Si: silicon with 3 N added, in charge state −1, structure b379a8 by PBEsol -> net change in energy since the start 0.31 eV